Calculated properties

Interstitial N next to interstitial N in wurtzite AlN (P63mc) (charge -1, spin 1/2, about C1 symmetry, nucleus: Al with 4 N at 1.80 to 1.86 Å, 2.58 Å from the atom with the most spin) was studied in DD-PBE0 on HSE06 geometries, where its ²⁷Al quadrupolar coupling constant equals 5.81 MHz and its atomic spin population (Voronoi partitioning) equals 0.013 electrons.
Within LAK with a full core hole on r2SCAN geometries, an O atom (neighbours Ga at 1.81 Å (which has 4 O), In at 2.09 Å (6 O), In at 2.13 Å (5 O)) in amorphous oxide of In and Ga in the atomic ratio 3:1 (defect-free, quenched sample 6, 1 eV broadening, energy scale calibrated to ZnO's measured peak) (remark: such values missed their lab check; a learned potential made the glass) is found to have an O K-edge XANES peak energy (peak 5 of 5) of 547.0 eV.
Within r²SCAN, an O atom (bonded to 3 Ga; 3.37 Å from the defect) at an O vacancy holding one H (charge +1; as H on metal; the missing O was bonded to 2 Ga and 1 Zn; nearest metals Ga at 1.6 Å, Zn at 2.3 Å, Ga at 2.8 Å, Ga at 2.8 Å and Ga at 3.2 Å) in amorphous Ga-Zn oxide (Ga:Zn = 5:1) (remark: such values missed their lab check; a learned potential made the glass) is found to have a ¹⁷O quadrupolar coupling constant C_Q of 4.32 MHz and an asymmetry parameter η of the electric field gradient tensor of 0.84.
Mo substituting for Ti in rutile TiO2 (P42/mnm, tetragonal) (charge +1, spin 1/2, about Cs symmetry, nucleus: Ti with 6 O at 1.93 to 2.01 Å, 3.61 Å from the atom with the most spin, mean of 2 alike) was studied in HSE (remark: not checked against measurements; its structure isn't quite that of the measured centre), where its nuclear quadrupole coupling constant CQ of ⁴⁷Ti equals -18.7 MHz and its ηQ equals 0.37.
Within r2SCAN ΔSCF on HSE06 geometries, a Si atom (bonded to 3 O at 1.65 to 1.67 Å and 1 Si at 2.38 Å; 1.4 Å from the defect's centre; 1.6 Å into the amorphous SiO2 from the interface) at an O vacancy (charge 0; 0.4 Å into the amorphous SiO2 from the interface) in a stack of SiO2/Si3N4 stack (remark: atoms' shifts narrowly missed their lab check; one small model of the interface; the frozen core made Si's shifts 12% too large in test molecules; includes this model's interface dipole) is found to have a Si 2p XPS peak shift toward higher binding energy from the average position inside the amorphous Si3N4 before the defect is introduced of 1.08 eV.
Within optB88-vdW//rev-vdW-DF2, SiH3N(CH3)2 adsorbed on Co/Si-terminated CoSi(100) precovered with 3.2 Me-amd per nm² (1.56 nm² cell, Me-amd: N,N'-dimethylacetamidinate) (remark: the same calculation in rev-vdW-DF2 missed its lab check on clean surfaces; it may split as it lands; an adsorbed state may be short-lived; the layer has a lower arrangement that the search missed; the clean surface's cell may differ in width) is found to have a shift in adsorption energy vs. the clean surface (positive if weaker) of 1.45 eV.
Within HSE06-D3(BJ)//r2SCAN+rVV10, the reaction O-H* + MgCp2 → O-Mg(C5H5)* + CpH (first ligand exchange) on hydroxylated monoclinic HfO2(-111), with 2.3 terminal OH and 2.3 bridging OH per nm² (1.31 nm² cell) (remark: not checked against measurements; other bonds change too) is found to have an E(separated products) − E(separated reactants) of -1.43 eV, a relative energy of the adsorbed product state before desorption (separated reactants = 0) of -2.18 eV and a desorption energy of the gaseous byproduct of 0.75 eV.
An O atom (in C2H3O2; bonded to C, and to Si of the surface; one of 2 alike) of reacted acetic acid (split into C2H3O2 (on Si) and H (on N)) on adsorbate-free β-Si3N4(10-10) (coverage 0.76 per nm²) was studied in HSE06 ΔSCF on r2SCAN+rVV10 geometries (remark: not checked against measurements; other products may be lower; less sure, as electrons probably drifted into a level that the hole pulls down), where its O 1s core-level shift (CLS) from the line of O bound to C in gas-phase AcOH equals 2.21 eV.